Calculated properties

At the r2SCAN+rVV10 level, SrCaNiGa [R3m] shows a mean density of states in a window of roughly ±0.2 eV centred on EF of 0.828 states/eV per atom and an average band velocity magnitude at EF of 3.960 10⁵ m/s.
At the vdW-DF3-opt1 level, Mg2ZnIn [Cmmm] shows a ΔEf of -0.05 eV atom⁻¹.